Q: What does HSE give for BaSc2HfO6 (barium scandium hafnium oxide) (space group P4/mmm, #123)?
A: The theoretical lowest direct band-gap energy E_dir is 3.028 eV.

Task: estimate the PBE0@PBE result for wurtzite MgO (space group P63mc, #186) (fixed ZnO cell).
Answer: theoretical lowest direct band-gap energy E_dir 6.005 eV
In the lab, unstrained MgO (Fm-3m) shows a band gap of 7.7 eV (approximate).

Task: estimate the GW (G0W0@PBE) result for NbFeSb (space group F-43m) (+2.25% shear strain between [001] and [110]).
Answer: theoretical lowest direct band-gap energy E_dir 0.817 eV

Task: estimate the GGA-PBEsol result for SnS (tin sulfide) (space group Pnma, #62) (-1.5% (100) biaxial strain) (remark: doubtful: the gap is so narrow that the bands may be crossed or inverted).
Answer: theoretical lowest direct band-gap energy E_dir 0.742 eV
Measurements on unstrained SnS (orthorhombic, Pnma) find a smallest direct gap of 1.3 eV.

Task: estimate the HSE03 result for Mg3ZnO4 (magnesium zinc oxide) (space group Cmmm, #65).
Answer: theoretical lowest direct band-gap energy E_dir 5.056 eV

Q: What does GW (G0W0@PBE) give for cubic antiperovskite Na3OI (-2.4% (001) biaxial strain)?
A: The theoretical lowest direct band-gap energy E_dir is 3.352 eV.

Task: estimate the GGA-PBE result for Tl6SiGeF14 (space group Cmmm, #65) (-1.2% (100) biaxial strain).
Answer: theoretical lowest direct band-gap energy E_dir 3.493 eV

Q: What does r²SCAN give for SrCuSb (strontium copper antimonide) (space group F-43m, #216)?
A: The theoretical lowest direct band-gap energy E_dir is 0.809 eV.

Task: estimate the rev-vdW-DF2 result for Zn2SSe (space group P3m1, #156) (-4.5% (0001) biaxial strain).
Answer: theoretical lowest direct band-gap energy E_dir 1.189 eV

Q: What does HSE06@PBE give for SnZn2SiO6 (space group R3, #146) (+2% (0001) biaxial strain)?
A: The theoretical lowest direct band-gap energy E_dir is 3.679 eV.

Q: What does MS2 give for InGa4Sb5 (indium gallium antimonide) (space group Cm, #8) (remark: doubtful: the gap is so narrow that the bands may be crossed or inverted)?
A: The theoretical lowest direct band-gap energy E_dir is 0.102 eV.

Q: What does LDA give for CaS (calcium sulfide) (space group Fm-3m, #225) (fixed SrS cell)?
A: The theoretical lowest direct band-gap energy E_dir is 3.046 eV.
Experiment gives unstrained CaS (NaCl type, Fm-3m) a smallest direct gap of 5.34 eV (single crystal, 2 K, direct gap at X point).

Q: What does GGA-PBEsol give for LuBiAl2O6 (lutetium bismuth aluminum oxide) (space group Fm-3m, #225) (at 9 GPa)?
A: The theoretical lowest direct band-gap energy E_dir is 2.651 eV.

Task: estimate the HSE06@PBE result for CsKHfF6 (cesium potassium hafnium fluoride) (space group P3m1, #156) (-2.4% (0001) biaxial strain).
Answer: theoretical lowest direct band-gap energy E_dir 9.610 eV

Task: estimate the GGA-PBEsol result for PtSnS3Se (space group P3m1, #156).
Answer: theoretical lowest direct band-gap energy E_dir 1.170 eV

Q: What does PBE0@PBE give for CsLiTa2O6 (space group Amm2)?
A: The theoretical lowest direct band-gap energy E_dir is 5.664 eV.